Calculated properties

crystal; space group; case; theory; static εr; measured
α-PbO2-type SnO2; Pbcn; +5.4% shear strain between [010] and [100]; r2SCAN+D3(BJ)-ATM; 11.9; unstrained SnO2 (P42/mnm): static permittivity 9 (ceramic)